First-principles data

Formula  Case  Functional  Vibrational frequency of O in the fixed host (lowest of three modes) [cm⁻¹]  Vibrational frequency of O in the fixed host (middle of three modes) [cm⁻¹]  Vibrational frequency of O in the fixed host (highest of three modes) [cm⁻¹]
O absorbed interstitially just under the Al-terminated (001) surface of CuAl2 (θ phase)  the most weakly bound atom of an adsorbed layer of 5.5 O atoms/nm² (4 per cell), with the others left on the surface, most stable site 2.15 to 4.3 Å deep  rev-vdW-DF2  357  394  506